First-principles data

With DFT-LDA, we obtain for VMoH (Cm) an average DOS within approximately ±0.2 eV of the Fermi level of 0.394 states/eV per atom and an average electron speed at the Fermi level of 5.524 10⁵ m/s.
With DFT (r2SCAN), we obtain for HfSnS4 (Pc) an average volume per atom of 21 Å3/atom.
Calculations on SrPbTi2O6 (P4/mmm) with DFT (PBEsol) (remark: doubtful: it includes the strain energy of another functional's geometry) yield a heat of formation of -2.8 eV per atom.
With r²SCANh, we obtain for CsMnI3 (P63/mmc) a calculated energy band gap of 3.8 eV.
Calculations on Si2GeO6 (C222) with DFT (PBEsol) yield an average volume per atom of 15 Å3/atom.
Calculations on Mg4CuBi2Sb3 (Pm) with PET-OMAD-S (machine-learned potential) yield a heat of formation of 0.0 eV per atom.
With PBE+U, we obtain for Pb2FeTaO6 (P4/mmm) (+3.6% shear deformation between [110] and [001]) (remark: not the ground state) a net magnetization of 0.5 Bohr magnetons per atom.
With DFT (r2SCAN), we obtain for Ti2CuAl (Cmmm) a longest Cu bond length in the first coordination shell of 2.894 angstrom.
Calculations on Pb2InTaO6 (I4/m) with MACE-MPA-0 (machine-learned potential) yield a heat of formation of -2.0 eV per atom.
With DFT (r2SCAN), we obtain for L10 CoPt (P4/mmm) (remark: without LO-TO splitting) a highest phonon wavenumber at q = 0 (without LO–TO splitting) of 207 cm⁻¹.
Calculations on In6PN5 (P31m) with GFN1-xTB (tight binding) yield a lowest zone-center optical phonon frequency (negative if imaginary) of 61.56 cm⁻¹.
With DFT-LDA, we obtain for Hf2AuAl3 (R-3m) an average DOS within approximately ±0.2 eV of the Fermi level of 0.687 states/eV per atom.